crystal; symmetry; theory; result
LiNiIrH7; R3m; PBEsol; "mass density 6.20 g/cm³; density of states at the Fermi level 0.15 per eV per atom"
Mo2CuBe3; P63/mmc; PBEsol; "twice the first moment of the Eliashberg function α²F(ω) 361 meV²; logarithmic average phonon frequency ω_log 33.0 meV"